Within r2SCAN+rVV10, a surface Si atom (bonded to 3 Co and 2 Si, and to O of the adsorbate; level with the adsorbate-free surface's top heavy atom) beside reacted EtCOOH (split into C3H5O (on Co and Si) and OH (on Si)) on adsorbate-free CoSi2(111) cut to expose an intact Si-Co-Si sandwich layer (coverage 0.91 × 10¹⁴ cm⁻²) (remark: other products may be lower) is found to have a shortest Si-Co bond distance of 2.26 angstrom, a max. Si-Co bond distance of 2.32 angstrom, a smallest bond length d(Si–Si) of 2.57 angstrom, a d_max(Si–Si) of 2.59 angstrom and a silicon–oxygen bond distance to the adsorbate of 1.66 angstrom. Within r2SCAN+rVV10, rutile TiO2 with 1 Al for Ti and 1 Ta for Ti in 8 formula units (lowest arrangement found, (101) film clamped to the lattice of IrO2, space group P1, the ideal rutile cell's axes) (remark: not checked against measurements; for one orientation of the dopants) is found to have a cell parameter a of 4.625 angstrom, a b of 4.474 angstrom, a c-axis length of 2.965 angstrom, a volume per formula unit of 30.68 Å^3 and a largest absolute difference between a cell angle and 90° of 0.4 degrees.